First-principles data

a Pd2CuAl3(11-20) slab (space group P-3m1) (8.5 Å thick film) was studied in OFR2 (remark: doubtful: it includes the strain energy of another functional's geometry), where its surface energy equals 1.29 J/m2.
Zr2Ni4GaSb (space group C2/m) was studied in DFT-PBEsol, where its calculated band gap equals 0.00 eV.
MgTmSn (space group I4/mmm) was studied in DFT-PBEsol, where its net magnetic moment equals 0.48 μB/atom.
Pb2Zr3O8 (space group C2/m) was studied in DFT-r2SCAN, where its volume equals 16.1 Å³/atom.
ZrCuSn (space group P-6m2) was studied in DFT-PBEsol, where its density of states within about 0.4 eV of the Fermi level equals 0.444 states/eV per atom.
In2AlAs2Sb (space group Cm) was studied in TPSS (remark: doubtful: the gap is so narrow that the bands may be inverted), where its mean electron effective mass equals 0.03 m_e.
Y2Cu2GeSn (space group P3m1) was studied in BEEF-vdW (remark: doubtful: it includes the strain energy of another functional's geometry), where its formation energy equals -0.61 eV/atom.
Within HISS, a LaSbO4(001) slab (space group C2/c) (8.2 Å thick film) is found to have an ionization energy of 7.42 eV.
Within DFT-HSE06, a Mo4Cr(110) slab (space group I4/m) (9.7 Å thick film) is found to have a calculated band gap of 0.00 eV.
As incorporated on the Sn sublattice in Ag2La4HgSn (space group Pmmm) (1 out of 4) was studied in DFT-HSE06, where its substitution energy equals -0.95 eV.
an YPt2Al(11-20) slab (space group R-3m) (6.5 Å thick film) was studied in DFT-r2SCAN, where its surface energy equals 1.50 J/m2.
Cr incorporated on the vanadium sublattice in VOF2 (space group Cc) (1 out of 8) was studied in DFT-PBEsol, where its lattice constant a equals 8.915 Å, its lattice constant b equals 5.280 Å, its lattice constant c equals 5.230 Å, its mean distance from the doped site to its nearest neighbour equals 1.809 Å and its change in volume per atom equals -3.486 %.